Simulation summary

Formula, Space group, System, Functional, Remark, Result
TaReO6, P21, interstitial Ag, DFT (r2SCAN), -, volume that one added Ag atom takes up 24.7 Å³; change of the cell's net moment with one Ag atom added 0.00 μB
Mg2SnSe4, P4_122, Ag interstitial, r2SCAN+rVV10, in a cell of 28 atoms, volume that one added Ag atom takes up 11.9 Å³
Mg25SnSe27, Cm, Ag interstitial, r2SCAN+rVV10, -, volume that one added Ag atom takes up 22.4 Å³; change of the cell's net moment with one Ag atom added 0.91 μB
LuSb3O9, P2_1/m, Ag interstitial, DFT (r2SCAN), -, volume that one added Ag atom takes up 20.1 Å³; change of the cell's net moment with one Ag atom added 0.00 μB
MgSnSe3, Fddd, interstitial Ag, r2SCAN+rVV10, in a cell of 20 atoms, volume that one added Ag atom takes up 8.6 Å³
LiTlCd2Te4, Pmn2_1, Ag interstitial, r2SCAN+rVV10, with one Li atom pushed out of its site, volume that one added Ag atom takes up 10.2 Å³
HfSeS, F-43m, Ag interstitial, r2SCAN+rVV10, -, volume that one added Ag atom takes up 7.9 Å³; change of the cell's net moment with one Ag atom added 0.00 μB
In4HfSe2S6, R3m, Ag interstitial, r2SCAN+rVV10, -, volume that one added Ag atom takes up 18.1 Å³; change of the cell's net moment with one Ag atom added 0.00 μB
Sn2SeS3, R-3m, Ag interstitial, r2SCAN+rVV10, -, volume that one added Ag atom takes up 8.1 Å³; change of the cell's net moment with one Ag atom added 0.00 μB
Cd30SnSe22S10, Cm, Ag interstitial, r2SCAN+rVV10, -, volume that one added Ag atom takes up 31.1 Å³; change of the cell's net moment with one Ag atom added 0.87 μB
Mg2GeTe4, I-4, Ag interstitial, r2SCAN+rVV10, -, volume that one added Ag atom takes up 30.9 Å³; change of the cell's net moment with one Ag atom added 0.00 μB
In3GaSe4S2, I4_1/amd, Ag interstitial, r2SCAN+rVV10, -, volume that one added Ag atom takes up 4.2 Å³; change of the cell's net moment with one Ag atom added 0.00 μB
MgHg2Te3, Cc, interstitial Ag, r2SCAN+rVV10, in a cell of 12 atoms, volume that one added Ag atom takes up 18.1 Å³
HgScInSnS6, P2/c, Ag interstitial, r2SCAN+rVV10, -, volume that one added Ag atom takes up 11.7 Å³; change of the cell's net moment with one Ag atom added 0.00 μB
Li3VSe4, I-42m, Ag interstitial, r2SCAN+rVV10, with one Li atom pushed out of its site, volume that one added Ag atom takes up 14.4 Å³
Cd3BeTe4, P-43m, interstitial Ag, r2SCAN+rVV10, -, volume that one added Ag atom takes up 18.1 Å³; change of the cell's net moment with one Ag atom added 0.00 μB